Computed values

DFT-r2SCAN run on orthorhombic Nb2B3 (space group Cmcm) (remark: not checked against measurements) finished: Nb p contribution to the projected density of states at the Fermi level = 1 %, PDOS_Nb-d(EF)/ΣPDOS(EF) = 82 %, PDOS_B-s(EF)/ΣPDOS(EF) = 1 %, B p contribution to the projected density of states at the Fermi level = 17 %
DFT-r2SCAN run on orthorhombic Mg2Cu (space group Fddd), lattice parameters ordered a < b < c (remark: not checked against measurements) finished: PDOS_Mg-s(EF)/ΣPDOS(EF) = 24 %, Mg p contribution to the projected density of states at the Fermi level = 38 %, PDOS_Mg-d(EF)/ΣPDOS(EF) = 1 %, PDOS_Cu-s(EF)/ΣPDOS(EF) = 12 %, Cu p contribution to the projected density of states at the Fermi level = 16 %, PDOS_Cu-d(EF)/ΣPDOS(EF) = 9 %
DFT-r2SCAN run on tetragonal CaNi2Ge2 (space group I4/mmm) (remark: not checked against measurements) finished: PDOS_Ge-s(EF)/ΣPDOS(EF) = 3 %, Ge p contribution to the projected density of states at the Fermi level = 34 %
DFT-r2SCAN run on Heusler LuCu2In (remark: not checked against measurements) finished: In p contribution to the projected density of states at the Fermi level = 22 %
DFT-r2SCAN run on D019 MoRh3 (space group P6_3/mmc) (remark: not checked against measurements) finished: PDOS_Mo-s(EF)/ΣPDOS(EF) = 1 %, PDOS_Mo-d(EF)/ΣPDOS(EF) = 20 %, PDOS_Rh-s(EF)/ΣPDOS(EF) = 2 %, Rh p contribution to the projected density of states at the Fermi level = 2 %, PDOS_Rh-d(EF)/ΣPDOS(EF) = 75 %
DFT-r2SCAN run on Heusler AgAuZn2 (remark: not checked against measurements) finished: PDOS_Zn-s(EF)/ΣPDOS(EF) = 19 %, Zn p contribution to the projected density of states at the Fermi level = 26 %, PDOS_Zn-d(EF)/ΣPDOS(EF) = 1 %
DFT-r2SCAN run on β-MoB (space group Cmcm) (remark: not checked against measurements) finished: PDOS_Mo-s(EF)/ΣPDOS(EF) = 1 %, Mo p contribution to the projected density of states at the Fermi level = 1 %, PDOS_Mo-d(EF)/ΣPDOS(EF) = 88 %, B p contribution to the projected density of states at the Fermi level = 10 %
DFT-r2SCAN run on cubic TiC (remark: not checked against measurements) finished: Ti p contribution to the projected density of states at the Fermi level = 1 %, PDOS_Ti-d(EF)/ΣPDOS(EF) = 48 %, C p contribution to the projected density of states at the Fermi level = 51 %